First-principles data

Cu<sub>2</sub>LaBaO<sub>6</sub> in Fm-3m, (211) slab
functional: r2SCAN meta-GGA
surface energy: 1.17 J/m2